WC predicts that CrMoIr₈ (space group P4/m) has a magnetization M of 0.15 μ_B/atom.

DFT (r2SCAN) gives Au₂TiAl (space group Fm3̄m) a near-Fermi-level density of states (DOS, window half-width ≈ 0.2 eV) of 0.484 states/eV per atom and a mean Fermi speed of 4.574 10⁵ m/s.

GFN1-xTB (tight binding) predicts that Si₅C (space group P3m1) (under 4 GPa) has a mean atomic volume of 17.6 Å³ per atom.

PET-OMat-S (machine-learned potential) gives Mn₄Pd (space group I4/mmm) (remark: not the ground state) a formation energy from the elements of 0.02 eV per atom.